When delta-WN (P-6m2) (+1% biaxial strain in the (10-10) plane) is calculated with r²SCAN+SOC, the average DOS within approximately ±0.2 eV of the Fermi level is 0.524 states/eV per atom and the average electron speed at the Fermi level is 6.715 10⁵ m/s.
When Sc3ZrCu2 (P4/mmm) (+2.4% biaxial strain in the (001) plane, other dimensions held) is calculated with HSE06, the calculated VBM–CBM gap is 0.00 eV.
We ran optPBE-vdW on RbBaAs (No. 194) and found that its lowest ω_opt(Γ) (< 0 if imaginary) is 48.72 cm⁻¹.
We ran PET-MAD-S 1.6 (machine-learned potential) on Li2RaSiSe4 (I-42m) and found that its Hill shear modulus is 16.36 GPa, its Young's modulus E in the Hill approximation is 43.35 GPa, its elastic stiffness c11 is 59.88 GPa, its elastic stiffness c12 is 31.21 GPa, its elastic stiffness c13 is 32.87 GPa and its elastic stiffness c33 is 57.50 GPa.
When LiInSb (No. 164) is calculated with PBEsol, the calculated VBM–CBM gap is 0.00 eV.
When Mg3Zn3S4Te2 (No. 156) is calculated with HSE06, the calculated smallest valence-to-conduction band gap at the same k-point is 1.113 eV and the hole effective mass (harmonic mean over directions) is 0.428 m₀.
When Sc2ZrIn (No. 123) (-2% biaxial strain in the (001) plane) is calculated with LDA, the average DOS within approximately ±0.2 eV of the Fermi level is 1.010 states/eV per atom, the average electron speed at the Fermi level is 2.507 10⁵ m/s and the average in-plane stress (tensile positive) is -1.413 GPa.
We ran SG4 on LiMg2GaS4 (I-42m) and found that its average high-frequency dielectric constant is 4.476, its n∞ (orientational average) is 2.116 and its birefringence (ne − no) is 0.037.
When BaO (No. 194) (started as wurtzite) is calculated with LDA, the mean atomic volume is 23.4 A^3/atom.
We ran SOGGA11 on Nb2O5 (No. 12) (+1.6% uniaxial strain along [100], other dimensions held) (remark: doubtful: it relaxed to a cell whose proportions differ from the given one's by over 8%) and found that its static relative permittivity is 178.4. Experiment gives unstrained Nb2O5 (amorphous) a static permittivity of 41.4 (ac value).
We ran AM05 on KNaMgSiS4 (No. 23) and found that its calculated VBM–CBM gap is 3.32 eV.
When Ba2SrCaO4 (No. 10) is calculated with r²SCAN+D3(BJ) (remark: without LO-TO splitting), the ω_max(Γ) is 444 cm⁻¹.